Simulation summary

Li4ZnFeO4 in No. 164, 1/1 superlattice by DFT-PBEsol => density 4.117 g/cc, mean nearest-neighbour distance 1.951 angstrom, cell length a 3.100 angstrom, length of lattice vector c 10.32 angstrom, mean separation ⟨d⟩ between iron and its 6 closest neighbors 2.184 angstrom, mean separation ⟨d⟩ between zinc and its 6 closest neighbors 2.172 angstrom